Computed values

gas-phase reaction P(NMe2)3 + HF → PF(NMe2)2 + HNMe2
functional: CCSD(T)//PBE0-D3(BJ)
remark: not checked against measurements
ΔH_298K for the reaction: -44.7 kJ/mol

bare Mo(110), acetylacetone (enol) adsorbed, 1.12 nm² cell
functional: rev-vdW-DF2//r2SCAN+rVV10
remark: this method missed its lab check on desorption
molecular ΔE_ads (negative for binding): -2.55 eV

acetylacetonate (acac) adlayer on Cu(111), 1.41 nm² cell, acac: acetylacetonate
functional: RPBE//rev-vdW-DF2
remark: not checked against measurements
integral formation energy per adsorbate at 5.0 nm⁻² coverage, vs. CH4(g), H2O(g) and H2(g): 8.05 eV

cubic Hf1 N1 in Fm-3m, cubic, F trapped at a vacancy of Hf, F next to 3 Hf and 4 N, including the vacancy's formation, F taken from F2 gas, removed Hf referred to the pure element
functional: r2SCAN
remark: not checked against measurements
heat of solution without zero-point correction: -0.19 eV
zero-point-corrected energy of solution ΔE_sol: -0.14 eV